Calculated properties

compound; case; functional; remark; result
polar orthorhombic (Pca21) Hf0.5Zr0.5O2 with Ge on 6.25% of the cation sites; (111) film at +2% biaxial strain, one quasi-random Hf15Zr15Ge2O64 cell; r²SCAN+rVV10; not checked against measurements; "direction-averaged clamped-strain static permittivity 27.8; out-of-plane static dielectric constant at fixed strain 27.7; tr(ε∞)/3 4.82; static dielectric constant along the long a axis at fixed strain 19.9; clamped static relative permittivity along b 30.4; static dielectric constant along the polar c axis at fixed strain 33.2"
polar orthorhombic (Pca21) HfO2 with uncompensated vacancies on 1.56% of the O sites; (001) film at 0% biaxial strain, Hf32O63 cell; PBEsol; not checked against measurements; "direction-averaged clamped-strain static permittivity 22.3; out-of-plane static dielectric constant at fixed strain 22.2; tr(ε∞)/3 5.33; static dielectric constant along the long a axis at fixed strain 20.1; clamped static relative permittivity along b 24.7; static dielectric constant along the polar c axis at fixed strain 22.2"
HfO2:Al (6.25 cat%) in the monoclinic P21/c phase with compensating V_O on 1.56% of sites; film constrained in plane to the (001) net of the polar phase, biaxially strained by -1%, own lowest-energy orientation, alloy modeled by one Hf30Al2O63 SQS; PBEsol; not checked against measurements; "direction-averaged clamped-strain static permittivity 17.7; out-of-plane static permittivity at fixed strain, long axis along the film normal and twofold axis in plane 15.4; tr(ε∞)/3 4.88; lowest principal static dielectric constant at constant strain 14.9; intermediate principal value of the clamped static dielectric tensor 18.8; largest principal low-frequency dielectric constant, clamped (fixed strain) 19.4"
tetragonal (P42/nmc) ZrO2 with Fe on 12.5% of the cation sites and compensating vacancies on 3.12% of the O sites; stress-free, one quasi-random Zr28Fe4O62 cell; r²SCAN; "the same calculation in r2SCAN+rVV10 missed its lab check; the tetragonal cell is distorted, and is tetragonal only on average"; "direction-averaged clamped-strain static permittivity 29.9; lowest principal static dielectric constant at constant strain 25.0; intermediate principal value of the clamped static dielectric tensor 30.8; largest principal low-frequency dielectric constant, clamped (fixed strain) 33.9"
monoclinic (P21/c) Hf0.5Zr0.5O2 with La on 6.25% of the cation sites, Sc on 6.25% of the cation sites and compensating vacancies on 3.12% of the O sites; stress-free, one quasi-random Hf14Zr14La2Sc2O62 cell; r²SCAN; -; "direction-averaged clamped-strain static permittivity 19.4; lowest principal static dielectric constant at constant strain 16.6; intermediate principal value of the clamped static dielectric tensor 20.1; largest principal low-frequency dielectric constant, clamped (fixed strain) 21.5"
Sc- and Ta-codoped o-HfO2 (Pca2₁), Sc at 6.25% and Ta at 6.25% of the cation sublattice; relaxed lattice parameters and positions (zero stress), one Hf28Sc2Ta2O64 SQS, no configurational averaging; r²SCAN; -; "direction-averaged clamped-strain static permittivity 22.2; static dielectric constant along the long a axis at fixed strain 19.7; clamped static relative permittivity along b 24.4; static dielectric constant along the polar c axis at fixed strain 22.7"
ZrO2 (Pca2₁); (101) film, εxx = εyy = -1%; r²SCAN; not checked against measurements; "direction-averaged clamped-strain static permittivity 25.0; out-of-plane static dielectric constant at fixed strain 25.0; tr(ε∞)/3 5.04; static dielectric constant along the long a axis at fixed strain 21.5; clamped static relative permittivity along b 26.4; static dielectric constant along the polar c axis at fixed strain 27.2"
tetragonal (P42/nmc) HfO2 with C on 6.25% of the cation sites; stress-free, one quasi-random Hf30C2O64 cell; r²SCAN+rVV10; "this method missed its lab check; the tetragonal cell is distorted, and is tetragonal only on average; the cell is held, and may deform if free"; "direction-averaged clamped-strain static permittivity 29.9; lowest principal static dielectric constant at constant strain 21.6; intermediate principal value of the clamped static dielectric tensor 32.6; largest principal low-frequency dielectric constant, clamped (fixed strain) 35.5"
polar Pca2₁ phase of ZrO2 with 6.25 cat.% Gd and compensating vacancies on 1.56% of O sites; (001) thin film under -3% biaxial strain, one quasirandom Zr30Gd2O63 supercell; r²SCAN; not checked against measurements; "direction-averaged clamped-strain static permittivity 28.8; out-of-plane static dielectric constant at fixed strain 39.1; tr(ε∞)/3 4.98; static dielectric constant along the long a axis at fixed strain 20.3; clamped static relative permittivity along b 26.9; static dielectric constant along the polar c axis at fixed strain 39.1"
Ce-doped monoclinic HfO2 (P21/c) with 6.25% of cation sites substituted; film constrained in plane to the (111) net of the polar phase, biaxially strained by 0%, own lowest-energy orientation, alloy modeled by one Hf30Ce2O64 SQS; PBEsol; "not checked against measurements; the monoclinic phase is strongly distorted"; "direction-averaged clamped-strain static permittivity 31.6; static out-of-plane κ at fixed strain, long axis ≈55° and twofold axis ≈55° from the film normal, normal within its acute angle 25.0; tr(ε∞)/3 5.11; lowest principal static dielectric constant at constant strain 17.4; intermediate principal value of the clamped static dielectric tensor 25.4; largest principal low-frequency dielectric constant, clamped (fixed strain) 52.0"
tetragonal (P42/nmc) ZrO2 with Al on 12.5% of the cation sites and compensating vacancies on 3.12% of the O sites, with the dopants filling adjacent cation planes in turn, normal to the polar phase's a axis; stress-free, Zr28Al4O62 cell; HSE06; "the same calculation in r2SCAN+rVV10 missed its lab check; the tetragonal cell is distorted, and is tetragonal only on average"; "direction-averaged clamped-strain static permittivity 36.0; lowest principal static dielectric constant at constant strain 18.4; intermediate principal value of the clamped static dielectric tensor 39.0; largest principal low-frequency dielectric constant, clamped (fixed strain) 50.6"
P42/nmc-phase Hf0.5Zr0.5O2 with 6.25% Sn cation substitution and uncompensated vacancies on 3.12% of the O sites; relaxed lattice parameters and positions (zero stress), one Hf15Zr15Sn2O62 SQS, no configurational averaging; LDA; the same calculation in r2SCAN+rVV10 missed its lab check; "direction-averaged clamped-strain static permittivity 39.3; lowest principal static dielectric constant at constant strain 20.9; intermediate principal value of the clamped static dielectric tensor 45.9; largest principal low-frequency dielectric constant, clamped (fixed strain) 51.2"
Si-doped monoclinic ZrO2 (P21/c) with 18.8% of cation sites substituted; relaxed lattice parameters and positions (zero stress), one Zr26Si6O64 SQS, no configurational averaging; r²SCAN+rVV10; "the monoclinic phase is strongly distorted; a more distorted form of the stress-free monoclinic phase is lower"; "direction-averaged clamped-strain static permittivity 20.4; lowest principal static dielectric constant at constant strain 17.1; intermediate principal value of the clamped static dielectric tensor 19.9; largest principal low-frequency dielectric constant, clamped (fixed strain) 24.1"
(Al + F)-doped rutile TiO2 (8-f.u. cell, 1 Ti replaced with Al, 1 O replaced with F); (001) film, biaxial strain η = +2%, minimum-energy configuration among those sampled, Cm space group, ideal rutile coordinates with a ≤ b, single domain, strain-clamped, at 0 K; LDA; "the same calculation in r2SCAN+rVV10 missed its lab check; the cell is polar, so this may be a frozen ferroelectric's response; undoped rutile TiO2 comes out much too soft"; "isotropic average of the static dielectric tensor 109; static k value in the film thickness direction 153; static dielectric tensor component εaa 86.5; b-axis static k value 86.5; zero-frequency relative permittivity for E ∥ c 153"
polar orthorhombic Hf0.5Zr0.5O2 (space group 29) with a cation-site Ce fraction of 25%; relaxed lattice parameters and positions (zero stress), one Hf12Zr12Ce8O64 SQS, no configurational averaging; LDA; the polar phase is strongly distorted; "direction-averaged clamped-strain static permittivity 31.0; static dielectric constant along the long a axis at fixed strain 24.5; clamped static relative permittivity along b 29.7; static dielectric constant along the polar c axis at fixed strain 38.8"
iron-doped tetragonal HfO2 (space group P42/nmc) with Fe on 18.8% of its cation sites and compensating vacancies on 4.69% of its O sites; relaxed lattice parameters and positions (zero stress), one Hf26Fe6O61 SQS, no configurational averaging; HSE06; "the same calculation in r2SCAN+rVV10 missed its lab check; the tetragonal cell is distorted, and is tetragonal only on average"; "direction-averaged clamped-strain static permittivity 27.8; lowest principal static dielectric constant at constant strain 21.1; intermediate principal value of the clamped static dielectric tensor 25.5; largest principal low-frequency dielectric constant, clamped (fixed strain) 36.8"
tetragonal (P42/nmc) ZrO2 doped with Y on 6.25% of the cation sites, with compensating vacancies on 1.56% and uncompensated vacancies on 1.56% of the O sites; relaxed lattice parameters and positions (zero stress), one Zr30Y2O62 SQS, no configurational averaging; PBEsol; the same calculation in r2SCAN+rVV10 missed its lab check; "direction-averaged clamped-strain static permittivity 41.5; lowest principal static dielectric constant at constant strain 23.5; intermediate principal value of the clamped static dielectric tensor 47.8; largest principal low-frequency dielectric constant, clamped (fixed strain) 53.0"
anatase TiO2 with 1 Mg for Ti and 2 interstitial H in 8 formula units; lowest arrangement found, stress-free, space group P1, the ideal anatase cell's axes a ≤ b, single domain at 0 K and fixed strain; r²SCAN+rVV10 with PBEsol's Born charges and ε∞; this method missed its lab check; "isotropic average of the static dielectric tensor 49.8; static dielectric tensor component εaa 61.7; b-axis static k value 65.0; zero-frequency relative permittivity for E ∥ c 22.8"
scandium-doped tetragonal Hf0.75Zr0.25O2 (space group P42/nmc) with Sc on 6.25% of its cation sites and compensating vacancies on 1.56% of its O sites; relaxed lattice parameters and positions (zero stress), one Hf23Zr7Sc2O63 SQS, no configurational averaging; PBEsol; "the same calculation in r2SCAN+rVV10 missed its lab check; functionals disagree widely"; "direction-averaged clamped-strain static permittivity 66.3; lowest principal static dielectric constant at constant strain 19.9; intermediate principal value of the clamped static dielectric tensor 75.3; largest principal low-frequency dielectric constant, clamped (fixed strain) 103.6"
polar Pca2₁ phase of Hf0.5Zr0.5O2 with 6.25 cat.% Ca and compensating vacancies on 3.12% of O sites; (001) thin film under 0% biaxial strain, one quasirandom Hf15Zr15Ca2O62 supercell; LDA; not checked against measurements; "direction-averaged clamped-strain static permittivity 22.8; out-of-plane static dielectric constant at fixed strain 25.1; tr(ε∞)/3 5.18; static dielectric constant along the long a axis at fixed strain 19.9; clamped static relative permittivity along b 23.5; static dielectric constant along the polar c axis at fixed strain 25.1"
Ruddlesden-Popper Sr2TiO4 supercell (4 f.u.) in which Hf replaces 2 of the Ti atoms; lowest arrangement found, stress-free, space group P21/c, the ideal Ruddlesden-Popper cell's axes a ≤ b, single domain at 0 K and fixed strain; PBEsol; the same calculation in r2SCAN+rVV10 missed its lab check; "isotropic average of the static dielectric tensor 31.5; static dielectric tensor component εaa 38.1; b-axis static k value 38.1; zero-frequency relative permittivity for E ∥ c 18.3"
polar Pca2₁ phase of ZrO2 with 6.25 cat.% Ba and compensating vacancies on 3.12% of O sites; (001) thin film under -2% biaxial strain, one quasirandom Zr30Ba2O62 supercell; PBEsol; not checked against measurements; "direction-averaged clamped-strain static permittivity 25.4; out-of-plane static dielectric constant at fixed strain 29.3; tr(ε∞)/3 5.46; static dielectric constant along the long a axis at fixed strain 21.9; clamped static relative permittivity along b 24.9; static dielectric constant along the polar c axis at fixed strain 29.3"
Pca21-phase Hf0.5Zr0.5O2 doped with 3.12% Al and 3.12% Sc (cation-site basis) and containing 1.56% compensating O vacancies (O-site basis); relaxed lattice parameters and positions (zero stress), one Hf15Zr15AlScO63 SQS, no configurational averaging; r²SCAN; -; "direction-averaged clamped-strain static permittivity 23.9; static dielectric constant along the long a axis at fixed strain 19.8; clamped static relative permittivity along b 25.5; static dielectric constant along the polar c axis at fixed strain 26.4"
neodymium-doped tetragonal HfO2 (space group P42/nmc) with Nd on 12.5% of its cation sites and compensating vacancies on 3.12% of its O sites; relaxed lattice parameters and positions (zero stress), one Hf28Nd4O62 SQS, no configurational averaging; PBEsol; "the same calculation in r2SCAN+rVV10 missed its lab check; the tetragonal cell is distorted, and is tetragonal only on average; the cell is held, and may deform if free; linear only in small fields"; "direction-averaged clamped-strain static permittivity 38.5; lowest principal static dielectric constant at constant strain 26.0; intermediate principal value of the clamped static dielectric tensor 41.6; largest principal low-frequency dielectric constant, clamped (fixed strain) 48.0"
polar Pca2₁ phase of Hf0.5Zr0.5O2 with 12.5 cat.% Nd and compensating vacancies on 3.12% of O sites; relaxed lattice parameters and positions (zero stress), one Hf14Zr14Nd4O62 SQS, no configurational averaging; HSE06; -; "direction-averaged clamped-strain static permittivity 24.6; static dielectric constant along the long a axis at fixed strain 20.8; clamped static relative permittivity along b 24.9; static dielectric constant along the polar c axis at fixed strain 28.0"
monoclinic HfO2 (P21/c) missing 3.12% of its O atoms, with the resulting vacancies uncompensated; pseudomorphic to the polar phase's (111) plane biaxially strained by -2%, adopting its own minimum-energy orientation, Hf32O62 cell; r²SCAN; "not checked against measurements; the monoclinic phase is strongly distorted"; "direction-averaged clamped-strain static permittivity 20.7; static out-of-plane κ at fixed strain, long axis ≈55° and twofold axis ≈55° from the film normal, normal within its acute angle 19.3; tr(ε∞)/3 4.94; lowest principal static dielectric constant at constant strain 15.0; intermediate principal value of the clamped static dielectric tensor 20.3; largest principal low-frequency dielectric constant, clamped (fixed strain) 26.9"
tin-alloyed rutile TiO2 containing 1 Sn in place of Ti per 8 formula units; stress-free, space group C2/m, the ideal rutile cell's axes a ≤ b, single domain at 0 K and fixed strain; r²SCAN+rVV10 with PBEsol's Born charges and ε∞; "this method missed its lab check; undoped rutile TiO2 comes out much too soft"; "isotropic average of the static dielectric tensor 258; static dielectric tensor component εaa 280; b-axis static k value 280; zero-frequency relative permittivity for E ∥ c 214"
NaCl-type MgO with 3 Be substituted for Mg per 16 formula units; one special quasirandom structure, stress-free geometry, space group P1, pseudocubic a ≤ b ≤ c, mechanically clamped single domain at 0 K; r²SCAN+rVV10 with PBEsol's Born charges and ε∞; "this method missed its lab check; r2SCAN+rVV10 misses the rise in permittivity seen in real (Be,Mg)O films"; "isotropic average of the static dielectric tensor 9.59; static dielectric tensor component εaa 9.49; b-axis static k value 10.2; zero-frequency relative permittivity for E ∥ c 9.13"
Y- and V-codoped o-ZrO2 (Pca2₁), Y at 9.38% and V at 9.38% of the cation sublattice; relaxed lattice parameters and positions (zero stress), one Zr26Y3V3O64 SQS, no configurational averaging; PBEsol; "the polar phase is strongly distorted; the cell is held, and may deform if free"; "direction-averaged clamped-strain static permittivity 39.0; static dielectric constant along the long a axis at fixed strain 32.1; clamped static relative permittivity along b 38.2; static dielectric constant along the polar c axis at fixed strain 46.8"
monoclinic (P21/c) ZrO2 with Y on 12.5% of the cation sites and Nb on 12.5% of the cation sites; stress-free, one quasi-random Zr24Y4Nb4O64 cell; r²SCAN; -; "direction-averaged clamped-strain static permittivity 21.5; lowest principal static dielectric constant at constant strain 17.3; intermediate principal value of the clamped static dielectric tensor 22.6; largest principal low-frequency dielectric constant, clamped (fixed strain) 24.8"
perovskite SrTiO3 with 1 La for Sr and 1 Li for Sr in 8 formula units; lowest arrangement found, stress-free, space group Amm2, pseudocubic axes a ≤ b ≤ c, single domain at 0 K and fixed strain; LDA; "the same calculation in r2SCAN+rVV10 missed its lab check; the cell is polar, so this may be a frozen ferroelectric's response; omits the quantum motion that keeps real SrTiO3 non-polar"; "isotropic average of the static dielectric tensor 88.2; static dielectric tensor component εaa 127; b-axis static k value 69.0; zero-frequency relative permittivity for E ∥ c 69.0"
polar Pca2₁ phase of HfO2 with 3.12 cat.% Be and compensating vacancies on 1.56% of O sites; (001) thin film under -2% biaxial strain, one quasirandom Hf31BeO63 supercell; PBEsol; not checked against measurements; "direction-averaged clamped-strain static permittivity 21.1; out-of-plane static dielectric constant at fixed strain 22.6; tr(ε∞)/3 5.07; static dielectric constant along the long a axis at fixed strain 18.4; clamped static relative permittivity along b 22.4; static dielectric constant along the polar c axis at fixed strain 22.6"